Simulation summary

Formula; Space group; Functional; Result
AcMg₂TaN₄; Pmn2₁, orthorhombic; DFT-r2SCAN; "electron effective mass m_n* (density of states) 0.48 m_0; effective density of states in the conduction band at 300 K 8.4e+18 cm^-3; spacing of the two lowest CBs 0.90 eV; hole eff. mass 1.6 m_0; valence band DOS mass 3.8 m_0; hole effective density of states (Nv) at 300 K 1.9e+20 cm^-3"
Ba2TiNbS6; R-3m; DFT-r2SCAN; ΔE(VB1–VB2) 0.60 eV
SrTaIr2Al; I-4m2; DFT-r2SCAN; DOS(E_F) (with SOC) 0.59 per eV per atom
AlSnS2; R-3m; DFT-r2SCAN; heat of formation -0.83 eV atom⁻¹